Calculated properties

At the r²SCAN level, In1 U1 (space group P4/mmm) shows a density of states within about 0.2 eV of the Fermi energy of 1.500 states/eV per atom, a mean carrier speed at the Fermi energy of 3.271 10⁵ m/s and a spin polarization P close to the Fermi level of 27.96 %.

At the r²SCAN level, CuW8 (space group I4/mmm) shows a density of states within about 0.2 eV of the Fermi energy of 0.711 states/eV per atom.

At the AM05 level, Fe1 Ga1 Mn1 W1 (space group F-43m) shows a density of states within about 0.2 eV of the Fermi energy of 0.161 states/eV per atom and a mean carrier speed at the Fermi energy of 3.119 10⁵ m/s.

At the MS-B86bl level, RhAgCu2 (space group Pmm2) shows a density of states within about 0.2 eV of the Fermi energy of 0.715 states/eV per atom.

At the LAK level, Co1 O1 Y3 (space group P4/mbm) shows a density of states within about 0.2 eV of the Fermi energy of 0.651 states/eV per atom.

At the r²SCAN level, Fe3 Si2 W1 (space group P4/mmm) (at p = 3 GPa) shows a density of states within about 0.2 eV of the Fermi energy of 0.396 states/eV per atom.

According to r²SCAN, full-Heusler ZrCo2Ga has a density of states within about 0.2 eV of the Fermi energy of 0.359 states/eV per atom, a mean carrier speed at the Fermi energy of 3.999 10⁵ m/s, a spin polarization P close to the Fermi level of 78.51 % and a max. atomic spin moment ms of 0.775 μB.

At the r²SCAN level, Ag2 Al6 Cu1 Ni1 (space group Amm2) (remark: doubtful) shows a density of states within about 0.2 eV of the Fermi energy of 0.235 states/eV per atom.